First-principles data

Compound & System & Method & Remark & Outward kinetic energy of the emitted hydrogen atom far from the surface, estimated for a recoil of 4.007 eV [eV] & Outward kinetic energy of the emitted hydrogen atom far from the surface, estimated for a recoil of 5.465 eV [eV] \\
\hline
Si(110) with an on-top H monolayer (one per top Si) plus an additional 0.8 HF per nm² & recoil ejection of H from the surface, momentum imparted along the outward normal to H lying 1.14 Å below the uppermost atom and held to the surface by 1 H-Si bond, 1.25 nm² surface cell at 0 K & r²SCAN molecular dynamics & not checked against measurements & 0.02 & 1.65 \\